Computed values

| Compound | Symmetry | Case | Functional | Remark | Result | experiment |
|---|---|---|---|---|---|---|
| tetragonal zinc orthogermanate | I-42m, no. 121 | lattice parameters set to Zn2SiO4 values | GAM | - | orientationally averaged electronic relative permittivity εr,∞ 3.369; mean long-wavelength refractive index 1.835; optical anisotropy Δn (ne − no) 0.001 | unstrained Zn2GeO4 (R-3): refractive index = 1.769 (at 589 nm, middle principal value) |
| monoclinic BiAsTe | C2/m, no. 12 | at 1 GPa | rVV10 | without LO-TO splitting | highest Γ-point phonon frequency 206 cm-1 | - |
| rhombohedral Al2NP | R3m, no. 160 | (0001) plane strained biaxially by -1.2% | LDA | - | strain energy 3.052 meV per atom; ⟨σ∥⟩ (tension positive) -2.780 GPa | - |
| FeB-type lanthanum monosilicide | - | - | r2SCAN | - | ρ(300 K) 67.0 micro-ohm cm | resistivity = 340 μΩ cm (293 K) |
| CrFeCoGe | F-43m | - | r2SCAN | doubtful: the cells may be in different spin or electronic states, so their differences needn't come from the stated change | density of states within about 0.2 eV of the Fermi energy 0.954 states/eV per atom; mean Fermi velocity ⟨vF⟩ 2.605 10⁵ m/s; spin polarization near the Fermi level -46.40 %; maximum local spin moment 2.677 Bohr magnetons | - |
| RuCu8 | I4/mmm | at 6 GPa | PBEsol | without LO-TO splitting | highest Γ-point phonon frequency 257 cm-1 | - |
| triclinic Cu2AlInSeSTe2 | P1, no. 1 | - | PBEsol+D3 | doubtful: it includes the strain energy of another functional's geometry | enthalpy of formation -0.39 eV per atom | - |
| orthorhombic CdBe2S2Se | Imm2, no. 44 | - | r2SCAN | - | total (electronic + ionic) dielectric constant 8.9 | - |
| half-Heusler VNiSb | - | at 2.5 GPa | r2SCAN | - | magnetic moment 0.67 μB per atom | - |
| orthorhombic In4AsSb3 | Pmm2, no. 25 | (001) plane strained biaxially by -1% | PET-OMat-S (machine-learned potential) | - | atomic volume 34.4 Å3/atom | - |
| orthorhombic Co10SiGe | Imm2, no. 44 | - | N12 | - | atomic volume 10.6 Å3/atom | - |
| trigonal Ga2B4As3Sb3 | P3m1, no. 156 | - | HSE06 | - | calculated VBM–CBM gap 0.86 eV | - |